Ge(TeO3)2 in P2_1/c, #14, N_O, on the 4e position, fractional coordinates 0.29, 0.15, 0.99; r²SCAN with HSE06 band edges; (-1/0) charge transition level above the VBM: 2.11 eV; (-1/0) charge transition level below the CBM: 3.27 eV
RuIn3 in P4_2/mnm, #136, (100) surface, terminated by 2 In over RuIn2, from the bulk band edges; HSE06; IP: 4.50 eV
gamma-Bi2MoO6, (100) surface, terminated by O (out of 3 O) over 2 O (out of 3 O) and O, from the bulk band edges; r2SCAN; electron affinity χ: 4.87 eV
Hg2BeTe3 in Cmc2_1, #36, La_Hg; r²SCAN+rVV10 with HSE06 band edges (remark: further charges may be stable); (-1/+1) charge transition level above the VBM: 1.05 eV; (-1/+1) charge transition level below the CBM: 0.17 eV
cubic Sc2O3 in Ia-3, Zr on Sc's site next to a vacancy of Sc; r2SCAN (remark: the host may rearrange around Zr_Sc–v_Sc(+2); the host may rearrange around v_Sc(+1)); complex binding energy for (Zr_Sc-Va_Sc)^•• formed from Zr_Sc^• + Va_Sc^• (positive = bound): 0.14 eV
RbZn(HSeO3)2Cl in P2/c, #13, Va_O, at (x, y, z) = (0.03, 0.22, 0.93), Wyckoff 4g; DD-RSH-CAM (remark: further charges may be stable); (+1/+2) charge transition level above the VBM: 3.07 eV; (+1/+2) charge transition level below the CBM: 4.98 eV; (0/+1) charge transition level above the VBM: 3.55 eV; (0/+1) charge transition level below the CBM: 4.49 eV
Pd3S in Cmcm, (001) surface, ending in Pd2S over Pd; r2SCAN; WF: 5.40 eV
MgZnS2 in P-4m2, #115, Va_Zn; r²SCAN with HSE06 band edges (remark: further charges may be stable); (0/+2) charge transition level above the VBM: 0.83 eV; (0/+2) charge transition level below the CBM: 2.98 eV; (-2/-1) charge transition level above the VBM: 1.95 eV; (-2/-1) charge transition level below the CBM: 1.86 eV
Cs2TeI6 in Fm-3m, interstitial H, in the growth that favours it most; r²SCAN+rVV10 with HSE06 band edges (remark: further charges may be stable); defect formation energy with E_F halfway between the VBM and CBM: 1.57 eV
Ca4NiO6 in R-3c, #167; r²SCAN with HSE06 band edges (remark: only lower bounds); p-type Fermi-level pinning energy relative to the valence band maximum: 1.14 eV; E_C − E_F at the n-type dopability limit: 0.42 eV
Ca3LaIr in C2/m, #12, (001) surface, terminated by Ca over La; r2SCAN; surface relaxation Δz of the outer Ca atoms (relative to the slab center, outward positive): 0.12 Å
HfO2 (hafnium oxide) in Pca2_1, #29, Sr_Hf–F_O complex; PBE0 (remark: the host may rearrange around F_O–Sr_Hf(+1)); complex binding energy for (F_O-Sr_Hf)^• formed from F_O^• + Sr_Hf^× (positive = bound): 0.55 eV
C7H3CdNO4 in P2_1/c, #14; r²SCAN+rVV10; energy per unit area required to peel a layer from the bulk: 14.3 meV Å⁻²; E_exfol/atom: 15 meV per atom; monolayer ionization energy: 5.37 eV; depth of the monolayer conduction band minimum below the vacuum level: 1.82 eV
beta-calcium, (211) surface, terminated by half a plane of Ca over Ca; r2SCAN; surface relaxation Δz of the outer Ca atoms (relative to the slab center, outward positive): -0.32 Å
CdSbS2Br in C2/m, (001) surface, ending in Br over Cd, from the bulk band edges; r2SCAN; IP: 6.97 eV
ErCoC2 in Amm2; r2SCAN; closest C–C contact distance: 1.38 Å; minimum Co–C interatomic distance: 1.91 Å; minimum Er–C interatomic distance: 2.60 Å